PBEsol on rescaled r2SCAN geometries predicts that one nitrogen atom captured by a single vacancy in Re (P6$_{3}$/mmc, hexagonal) (equilibrium vacancies, 1 bar NH$_{3}$ + 1 bar H$_{2}$, compound formation excluded) (remark: not checked against measurements) has a log10 of the nitrogen solubility (atoms per host atom) at 100 °C of -43.6, a log10 of the nitrogen solubility (atoms per host atom) at 400 °C of -23.3 and a log10 of the nitrogen solubility (atoms per host atom) at 800 °C of -13.7.
r2SCAN+rVV10//rev-vdW-DF2 gives SiH$_{3}$CH$_{3}$ adsorbed on a silicon-terminated NbSi$_{2}$(10$\bar{1}$2) slab precovered with 6.5 bromine atoms per nm² (lateral cell area: 1.53 nm²) (remark: the same calculation in rev-vdW-DF2 missed its lab check on clean surfaces; the surface itself rearranges; an adsorbed state may be short-lived; it binds differently on the clean surface) an adsorption energy relative to that on the clean surface (positive = destabilized) of 0.62 eV.
rev-vdW-DF2 predicts that Mo(CH$_{2}$CHCH$_{2}$)$_{4}$ adsorbed on the Mo(110) surface precovered with 9.1 × 10^14 NH/cm² (lateral cell area: 1.75 nm²) (remark: this method missed its lab check on clean surfaces; the layer rearranges into a higher form than its reference, and a lower one may exist; the layer has a lower arrangement that the search missed) has an adsorption energy, with more negative values meaning stronger binding of -1.42 eV and an adsorption energy relative to that on the clean surface (positive = destabilized) of 1.00 eV.
HSE predicts that Ni on Ge's site in cristobalite-like GeSe2 (I-42d) (with the pure elements as reservoirs) (remark: a hybrid suits this metal reservoir poorly; not checked against measurements) has a formation energy with the Fermi level at midgap of 1.00 eV, a defect charge state q (E$_{F}$ at midgap) of -2 e, an energy of formation for net charge +1 with the electron chemical potential at the VBM of 1.69 eV, an energy of formation for net charge 0 with the electron chemical potential at the VBM of 1.78 eV, an energy of formation for net charge -1 with the electron chemical potential at the VBM of 2.25 eV and an energy of formation for net charge -2 with the electron chemical potential at the VBM of 3.44 eV.